{"formula": "NaTl2GaF6", "sg": "#166", "xc": "r2SCAN meta-GGA", "V/N [A^3/atom]": 15}
{"formula": "Ba2ZnAs2", "sg": "#72", "xc": "r2SCAN+rVV10", "remark": "without LO-TO splitting", "top zone-centre optical mode [cm^-1]": 197}